First-principles data

| Crystal | Symmetry | System | Theory | Result | measured |
|---|---|---|---|---|---|
| La4IBrCl4 | Cm | - | r²SCAN+rVV10 | ΔH_f -2.06 eV/atom | - |
| RbSbTe2 | C2/c | - | DFT-HSE06 | calculated VBM–CBM gap 1.58 eV | - |
| Li₃Co₂(PO₄)(P₂O₇) | P1 | - | r²SCAN+U | calculated VBM–CBM gap 2.96 eV | - |
| K₂SnF₆ (potassium hexafluorostannate) | P4₂/mnm | - | DFT-PBE | net spin moment 0.00 μB per atom | - |
| VMoC₂ | P6₃/mmc | - | DFT-r2SCAN | atomic volume 9.6 Å³/atom | - |
| HfCrSi | Pnma | - | DFT-PBE | atomic volume 15.2 Å³/atom | - |
| KVCl₃ | P6₃/mmc | - | r²SCAN+rVV10 | atomic volume 24.0 Å³/atom | - |
| CeB₆ (cerium hexaboride) | Pm3̄m | spin-unpolarized | DFT-PBE | ΔH_f -0.51 eV/atom | CeB6 (Pm-3m): formation enthalpy = -351.6 kJ/mol (298 K) |
| CsPt₂ScTe₆ | P3̄1m | - | r²SCAN+rVV10 | net spin moment 0.00 μB per atom | - |
| LaFeMoO₆ | P3 | - | r²SCAN+U | largest atom-resolved magnetic moment 3.96 Bohr magnetons; μ_0M_s 0.00 T; E(lowest non-FM order) − E(FM) -2 meV per magnetic atom | - |
| trirutile LiNbWO₆ | - | - | DFT-r2SCAN | crystal density 6.20 g/cm3; signed distance to the hull of all other phases (positive above) -1 meV/atom; cohesive energy E_c 6.25 eV/atom | - |
| FeTa₃O₆ | P6₃/mcm | - | DFT-PBE | ΔH_f -2.09 eV/atom | - |
| U₃Co₃Sb₄ | I4̄3d | - | DFT-PBE | ΔH_f -0.40 eV/atom | - |
| BaCl₂ (barium chloride) | P6̄2m | - | DFT-HSE06 | calculated VBM–CBM gap 5.85 eV | - |
| LiBF4 | Cmcm | - | G0W0@r²SCAN | smallest direct energy gap from single-shot GW with r²SCAN orbitals and eigenvalues 14.64 eV; minimum direct gap minus fundamental gap from G0W0 on top of r2SCAN 0.07 eV | - |
| Ag₂FeIO₆ | P2₁/c | - | DFT-r2SCAN | ΔH_f -0.53 eV/atom | - |
| Ba2VO4 | I4/mmm | double counting: following, kelvin: 600 | PBEsol+DMFT at 600 K | relative DMFT spectral weight of the magnetic ions at the poorer gap edge (taken as 0 for no gap or a gap set by a wide band) 80 % | - |
| LiCaSb | Pnma | - | DFT-r2SCAN | calculated min. direct gap 1.00 eV | - |
| Co₄Si | R3̄m | - | DFT-r2SCAN | crystal density 8.16 g/cm3; signed distance to the hull of all other phases (positive above) 20 meV/atom; cohesive energy E_c 4.89 eV/atom; density of states at the Fermi level 0.77 per eV per atom | - |
| ordered CuBr₀.₂Cl₀.₈ | I4̄ | - | DFT-PBE | ΔH_f -0.37 eV/atom | - |
| YInCl₄ | C2/c | - | r²SCAN+rVV10 | net spin moment 0.00 μB per atom | - |
| SrLuAgTe₃ | Cmcm | - | DFT-r2SCAN | ΔH_f -1.35 eV/atom | - |
| BiHf₄Te₃ | P6̄m2 | - | DFT-r2SCAN | shear modulus of elasticity 63 GPa; elastic modulus 157 GPa | - |
| YCo4B4 | P42/nmc | - | DFT-r2SCAN | crystal density 7.07 g/cm3; signed distance to the hull of all other phases (positive above) 17 meV/atom; density of states at the Fermi level 0.36 per eV per atom | - |
| Ce₃Au₃Sb₄ | I4̄3d | - | r²SCAN+rVV10 | ΔH_f -0.97 eV/atom | - |
| Cs₂RbCaCl₅ | P4/mmm | - | r²SCAN+rVV10, harmonic | r2SCAN wavenumber of the lowest Γ-point optical phonon (negative when imaginary) -19 cm⁻¹; frequency of the top phonon branch at Γ at the r2SCAN level, ignoring LO-TO splitting 334 cm⁻¹; min. cell-doubling phonon freq. (r2SCAN, imaginary as negative) -31 cm⁻¹; r2SCAN most negative phonon frequency (0 if no imaginary modes) -31 cm⁻¹; phonon cutoff frequency from r2SCAN 356 cm⁻¹ | - |
| sapphire (aluminum oxide) | - | - | r²SCAN0 | calculated min. direct gap 9.74 eV; crystal density 4.07 g/cm3; signed distance to the hull of all other phases (positive above) -370 meV/atom | band gap = 8.7 eV (α, single crystal), density = 3.97 g/cm³ (α (corundum), 298 K) |
| Co₂Be₂Si | I4/mmm | - | DFT-r2SCAN | atomic volume 9.1 Å³/atom | - |
| MgFeAs | Pnma | - | DFT-r2SCAN | largest atom-resolved magnetic moment 2.78 Bohr magnetons; μ_0M_s 0.00 T; absolute spin polarisation at the Fermi level 0.0 %; E(lowest non-FM order) − E(FM) -37.1 meV per magnetic atom | - |
| K2NiF4-type Rb₂MgF₄ | - | - | DFT-HSE06 | calculated min. direct gap 8.88 eV | - |
| KNbOF3 | P4mm | - | constrained RPA (on PBEsol's bands without spin) | partially screened Coulomb interaction U of the frontier d bands (cRPA) 5.2 eV; U_cRPA/W for the frontier d states 2.86; ratio of the intersite electron-transfer energy cost to the hopping-induced orbital broadening 2.87 | - |
| BaAl₂ | P4/nmm | - | DFT-r2SCAN | atomic volume 29.3 Å³/atom | - |